Simulation summary

Sr4ZrO6 (R-3c), temperature: 300, mass of: Zr, mass: 43.0; Boltzmann equation in the hybrid HSE06, with Zr's mass set to 43; share of the lattice thermal conductivity that is tunnelling between modes at 300 K by the Boltzmann equation in HSE06, with one element's mass changed 21.08 %; share of the heat-carrying phonons' scattering that is by four-phonon collisions at 300 K by the Boltzmann equation in HSE06, with one element's mass changed 12.5 %; free path beyond which half of the heat is carried at 300 K by the Boltzmann equation in HSE06, with one element's mass changed 7.0 nm; lattice thermal conductivity along a at 300 K by the Boltzmann equation in HSE06, with one element's mass changed 2.08 W/(m K); lattice thermal conductivity along b at 300 K by the Boltzmann equation in HSE06, with one element's mass changed 2.08 W/(m K); lattice thermal conductivity along c at 300 K by the Boltzmann equation in HSE06, with one element's mass changed 3.66 W/(m K)